Computed values

Compound & Symmetry & Functional & Remark & Calculated bandgap [eV] \\
\hline
monoclinic Bi$_{2}$TaNbO$_{8}$ & P2 & DD-r²SCANH+SOC & - & 3.48 \\
monoclinic SnSi$_{5}$P$_{8}$ & Pm & HSEsol+SOC & doubtful: the cells may differ in a second way, such as a distortion that only some of them made, so their differences needn't come from the stated change & 0.55 \\